Compound, Space group, System, Theory, Lowest ω_opt(Γ) (< 0 if imaginary) [cm⁻¹]
ZrHfS2Se2, "Cm, monoclinic", +2% uniaxial strain along [010], PET-MAD-S 1.6+D3(BJ) (machine-learned potential), 61.36